Formula, Space group, System, Functional, Remark, Result
SiH4 on unpassivated TaC(100), -, "coverage 0.78 per nm², intact", r²SCAN+rVV10, -, "surface preparation energy (distortion to the adsorption geometry) 0.49 eV; deformation energy of the adsorbate 2.94 eV; interaction energy of the deformed adsorbate and surface -4.60 eV; E_ads,nl (nonlocal dispersion part of the adsorption energy) -0.28 eV; change in zero-point vibrational energy on adsorption 0.04 eV; maximum adsorbate vibrational wavenumber (harmonic approximation) 2165 1/cm"
a-Ta2O5 slab with 4.7 surface OH per nm², -, "reaction Hf(NMe2)4 → HfC8H24N4(H2)* (in which the surface's O-H bond parts, with what it took from the surface in brackets; Hf(NMe2)4 = tetrakis(dimethylamido)hafnium) at a full inhibitor layer of trimethoxy(propyl)silane (bound by Si(nPr)(OMe)3 + H* → SiC5H13O2* + CH4O; 1.6 per nm²), 1.27 nm² cell, gas at 10 Pa", transition-state theory on ωB97M-V//r²SCAN+rVV10, "not checked against measurements; from a constrained structure, not a true saddle; one patch of a glass that a learned potential made; the product can fall back, so it assumes a further step that takes 1 s; the slab has a lower form; the top may be a constrained point on the way into the layer; with estimated vibrations", "log10 of the site-normalized net reaction rate in s⁻¹ at 150 °C, with competing channels neglected -8.2; log10 of the site-normalized net reaction rate in s⁻¹ at 250 °C, with competing channels neglected -10.4; log10 of the site-normalized net reaction rate in s⁻¹ at 350 °C, with competing channels neglected -11.9"
dissociation of adsorbed NCCN into 2 adsorbed CN on Mo(321), -, -, RPBE//rev-vdW-DF2, the top lies below the separated reactants or products, "intrinsic activation energy of the surface step, from the adsorbed reactant -0.01 eV"
gas-phase dissociative electron attachment e⁻ + SiH2(NEt2) → SiH(NEt2) + H⁻, -, -, PBE0-D3(BJ)//ωB97X-D3(BJ), not checked against measurements, minimum energy thermochemically required for the reaction at 0 K 1.63 eV
CH2C(C)CH2* on Al-terminated Al3Ta(110), -, -, optB88-vdW//rev-vdW-DF2, the same calculation in rev-vdW-DF2 missed its lab check, ΔE_form (ref. CH4(g) and H2(g)) 4.37 eV
AlN, P63mc, "cleavage through a sheet of interstitial H in the (10-10) plane, wurtzite structure, 3.24 H per nm² or 1 per 2 primitive cells of the plane, neutral cell, cut between atomic planes 1.79 Å apart, with Al and N outermost on both sides", r2SCAN, -, cleavage stress σ at an opening of 0.25 Å (unrelaxed) 35.7 GPa; cleavage stress σ at an opening of 0.45 Å (unrelaxed) 41.4 GPa; cleavage stress σ at an opening of 0.65 Å (unrelaxed) 39.0 GPa; cleavage stress σ at an opening of 0.9 Å (unrelaxed) 31.9 GPa; cleavage stress σ at an opening of 1.4 Å (unrelaxed) 17.2 GPa; cleavage stress σ at an opening of 2.2 Å (unrelaxed) 5.25 GPa
antipolar orthorhombic HfO2 (space group Pbca) in which yttrium substitutes for 3.12% of the cations and fluorine for 1.56% of the anions, -, "stress-free, one quasi-random Hf31YO63F cell", r²SCAN+rVV10, -, effective coordination number of Y 7.0; average bond length of Y 2.245 angstrom; effective coordination number of Hf 6.8; average bond length of Hf 2.134 angstrom; effective coordination number of O 3.5; average bond length of O 2.134 angstrom
gas-phase reaction Si(OH)(OtBu)3 + H2O → Si(OH)2(OtBu)2 + tBuOH, -, -, ωB97M-V//PBE0-D3(BJ), not checked against measurements, reaction enthalpy at 298 K 8.1 kJ mol⁻¹; Gibbs free energy change of the reaction at 298 K and 1 bar -2 kJ mol⁻¹; Gibbs free energy change of the reaction at 500 K and 1 bar -12 kJ mol⁻¹; Gibbs free energy change of the reaction at 700 K and 1 bar -22 kJ mol⁻¹
amorphous indium gallium zinc oxide with an atomic ratio of In:Ga:Zn = 1:1:4, -, "Zn atom (bonded to 4 O at 1.91 to 2.02 Å), defect-free, quenched sample 1", HSE06 on r²SCAN geometries, such values missed their lab check; a learned potential made the glass, electric quadrupole interaction constant C_Q(⁶⁷Zn) 14.9 MHz
BaPdSb2, #63, "r2SCAN structure, axes a < c < b", r²SCAN+SOC, "without dispersion, so weakly bound layers or chains may lie too far apart", "ρλ along the a axis at constant λ 26.4 ×10⁻¹⁶ Ω m²; resistivity–mean free path product for transport along b, constant-λ approximation 74.9 ×10⁻¹⁶ Ω m²; c-axis ρ₀λ figure of merit in the constant-mean-free-path approximation 20.6 ×10⁻¹⁶ Ω m²; product of bulk resistivity and electron mean free path ρ0λ (constant λ, conductivity averaged over directions) 30.1 ×10⁻¹⁶ Ω m²"
YRhB4, #55, "r2SCAN structure, axes c < a < b", PBEsol, -, "ρλ along the a axis at constant λ 22.2 ×10⁻¹⁶ Ω m²; resistivity–mean free path product for transport along b, constant-λ approximation 19.0 ×10⁻¹⁶ Ω m²; c-axis ρ₀λ figure of merit in the constant-mean-free-path approximation 32.3 ×10⁻¹⁶ Ω m²; product of bulk resistivity and electron mean free path ρ0λ (constant λ, conductivity averaged over directions) 23.3 ×10⁻¹⁶ Ω m²"
(101)-oriented alpha-cristobalite SiO2 with a silanol number of 4.9 OH/nm2 (all single silanols), -, "reaction O-H* + NbF5 → O-NbF4* + HF (first ligand exchange), 1.63 nm² cell", HSE06-D3(BJ)//r²SCAN+rVV10 with a CCSD(T) cluster correction, r2SCAN+rVV10 missed its lab check on barriers, transition-state energy above the adsorbed reactants 0.70 eV; barrier height measured from the separated reactants -0.61 eV; reverse activation energy relative to the adsorbed products 0.56 eV; maximum rise in energy from any state to a later one on the full reaction and desorption profile 1.04 eV
CH3CN(ads) on NiSi(111) with Ni/Si termination, -, -, RPBE//rev-vdW-DF2, the same calculation in rev-vdW-DF2 missed its lab check, "adsorption energy ΔE_ads (exothermic negative) -0.87 eV; E_form (ref. CH4(g), NH3(g), H2(g)) 2.61 eV"
Ca3Ag2Al7, #166, r2SCAN structure, LAK + Boltzmann transport with a constant relaxation time, the same calculation in r2SCAN missed its lab check on Hall coefficients for a constant mean free path; the mean Hall coefficient's sign depends on the scattering that is assumed, "normal Hall coefficient at 295 K (low field along a, negative for n-type conduction) -1.24 ×10⁻¹⁰ m³/C; low-field ordinary Hall coefficient RH at 295 K for B ∥ c 2.23 ×10⁻¹⁰ m³/C; direction-averaged ordinary low-field Hall coefficient RH at 295 K (negative for electrons) -0.085 ×10⁻¹⁰ m³/C"
SiHN(CH3)2 adsorbed on Si-terminated ZrSi2(021) (axes c < a < b), -, -, rev-vdW-DF2, this method missed its lab check, "reaction energy of formation from gaseous CH4, NH3, SiH4 and H2 0.51 eV"
reaction Ru(tmm)(CO)3(g) + 2 N2H4(g) → Ru(s) + 4 HCN(g) + 3 CO(g) + 5 H2(g), -, tmm: trimethylenemethane, CCSD(T) with measured sublimation enthalpies, -, reaction enthalpy at 298 K 4.04 eV